DFT results

Within vdW-DF2, FeB-type titanium monosilicide (Pnma) (ε_biax = +1.6% in the (100) plane) is found to have a lowest optical-branch frequency at the BZ center (negative for an imaginary mode) of 149.7 1/cm.
MgRh₂Zn (P4/mmm) was studied in PBEsol, where its direction-averaged ρλ equals 7.981 10⁻¹⁶ Ω m², its ρλ perpendicular to the c-axis equals 7.267 10⁻¹⁶ Ω m², its product of resistivity and electron mean free path along the c direction equals 9.933 10⁻¹⁶ Ω m², its Poisson's ratio ν_H in the Hill approximation equals 0.295, its longitudinal wave velocity of the polycrystalline aggregate equals 5.343 km/s and its transverse wave speed c_T in a polycrystalline solid equals 2.880 km/s.
Al₃AsSb₂ (P3m1) was studied in PET-OMat-S (machine-learned potential), where its average volume per atom equals 27.9 Å^3/atom.
Within r2SCAN, InGaPSb (P2221) is found to have a θ_D^el of 279.2 K.